First-principles data

transition-state theory on optB88-vdW//r²SCAN+rVV10 predicts that H2 adsorbed on a full inhibitor layer of pyrrole (bound by pyrrole → C4H4N* + ½ H2; 3.9 per nm²) on clean TiN(100) (1.78 nm² cell, gas at 10 Pa) (remark: r2SCAN+rVV10 missed its lab check on layers' densities and losses; includes a rearrangement of the surface) has a base-10 logarithm of the equilibrium fractional coverage of the intact adsorbate at 250 °C, without reactions of -9.7. transition-state theory on rev-vdW-DF2//r²SCAN+rVV10 predicts that bis(ethylcyclopentadienyl)ruthenium adsorbed on hydroxylated rutile SnO₂(110) with terminal and bridging OH at 4.7 and 4.7 per nm² respectively (1.29 nm² cell, gas at 10 Pa) (remark: not checked against measurements; an electron probably moves on adsorption; sensitive to the slab's thickness) has a base-10 logarithm of the equilibrium fractional coverage of the intact adsorbate at 250 °C, without reactions of -6.2. transition-state theory on rev-vdW-DF2//r²SCAN+rVV10 predicts that MoCl5 adsorbed on a full inhibitor layer of bis(dimethylamino)dimethylsilane (bound by SiMe2(NMe2)2 + H* → SiC4H12N* + C2H7N; 1.7 per nm²), less one molecule per cell, on amorphous HfO2 with 6.7 OH per nm² (1.19 nm² cell, gas at 10 Pa) (remark: not checked against measurements; its electronic state is in doubt; one patch of a glass that a learned potential made; with estimated vibrations) has a base-10 logarithm of the equilibrium fractional coverage of the intact adsorbate at 400 °C, without reactions of -9.9. transition-state theory on optB88-vdW//r²SCAN+rVV10 gives bis(N,N'-diisopropylacetamidinato)manganese adsorbed on methylated amorphous SiO2 (a model of SiOCH), with 2.8 Si-CH3 and 1.4 OH per nm² (1.45 nm² cell, gas at 10 Pa) (remark: not checked against measurements; one patch of a glass that a learned potential made; the slab may have a lower form) a base-10 logarithm of the equilibrium fractional coverage of the intact adsorbate at 250 °C, without reactions of -2.9. transition-state theory on rev-vdW-DF2//r²SCAN+rVV10 predicts that dicobalt hexacarbonyl tert-butylacetylene adsorbed on a full inhibitor layer of aniline (bound by aniline → C6H6N* + ½ H2; 1.9 per nm²) on bare Ru(0001) (1.57 nm² cell, gas at 10 Pa) (remark: not checked against measurements; with estimated vibrations) has a base-10 logarithm of the equilibrium fractional coverage of the intact adsorbate at 250 °C, without reactions of -6.7. transition-state theory on optB88-vdW//r²SCAN+rVV10 gives H2 adsorbed on hydroxylated monoclinic ZrO₂(1̄11) slab with 4.5 bridging OH groups per square nanometre, bearing the O-H* + MoOCl₄ → O-MoOCl₃* + HCl product (1.33 nm² cell, gas at 10 Pa) (remark: not checked against measurements) a base-10 logarithm of the equilibrium fractional coverage of the intact adsorbate at 250 °C, without reactions of -8.1. transition-state theory on optB88-vdW//r²SCAN+rVV10 gives dicarbonyl(cyclopentadienyl)cobalt adsorbed on a full inhibitor layer of acetic acid (bound by AcOH → C2H3O2* + ½ H2; 6.7 per nm²), less one molecule per cell, on bare Cu(111) surface (1.48 nm² cell, gas at 10 Pa) (remark: not checked against measurements; with estimated vibrations) a base-10 logarithm of the equilibrium fractional coverage of the intact adsorbate at 250 °C, without reactions of -6.5. transition-state theory on r²SCAN+rVV10 predicts that MoCl5 adsorbed on W(110), with half a layer of O in threefold hollows (2×1) (1.13 nm² cell, gas at 10 Pa) (remark: not checked against measurements) has a base-10 logarithm of the equilibrium fractional coverage of the intact adsorbate at 250 °C, without reactions of 0.0. transition-state theory on HSE06-D3(BJ)//r²SCAN+rVV10 gives dicarbonyl(methylcyclopentadienyl)(nitrosyl)molybdenum adsorbed on model native oxide of Mo: a-MoO₃, 4.1 OH nm⁻² (1.46 nm² cell, gas at 10 Pa) (remark: not checked against measurements; one patch of a glass that a learned potential made) a base-10 logarithm of the equilibrium fractional coverage of the intact adsorbate at 250 °C, without reactions of -5.1. transition-state theory on r²SCAN+rVV10 predicts that H2 adsorbed on a full inhibitor layer of benzenethiol (bound by PhSH → C6H5S* + ½ H2; 2.0 per nm²) on bare Mo(110) surface (1.54 nm² cell, gas at 10 Pa) (remark: this method missed its lab check on layers' densities and losses; includes a rearrangement of the surface) has a base-10 logarithm of the equilibrium fractional coverage of the intact adsorbate at 250 °C, without reactions of -7.7. transition-state theory on optB88-vdW//r²SCAN+rVV10 predicts that bis(1-dimethylamino-2-propoxo)copper adsorbed on amorphous Si₃N₄ with surface densities of 4.3 NH₂ and 4.3 NH per nm² (2.33 nm² cell, gas at 10 Pa) (remark: not checked against measurements; one patch of a glass that a learned potential made; the slab has a lower form) has a base-10 logarithm of the equilibrium fractional coverage of the intact adsorbate at 250 °C, without reactions of -1.2. transition-state theory on optB88-vdW//r²SCAN+rVV10 predicts that MoO2Cl2 adsorbed on a full inhibitor layer of (dimethylamino)trimethylsilane (bound by SiMe3(NMe2) → SiC5H14N* + ½ H2; 1.9 per nm²) on bare Ir(111) (1.59 nm² cell, gas at 10 Pa) (remark: not checked against measurements; with estimated vibrations) has a base-10 logarithm of the equilibrium fractional coverage of the intact adsorbate at 400 °C, without reactions of -8.3.